Simulation summary

crystal	space group	system	theory	remark	net magnetic moment of the simulation cell (spin only) [μ_B]	largest atomic spin magnetic moment [μ_B]
TiO2-II	Pbcn	Cu substituting for Ti, 1 in 8	PBEsol+U	doubtful: the moment doesn't fit the electron count, so bands are partly filled on this k-mesh	1.239	0.875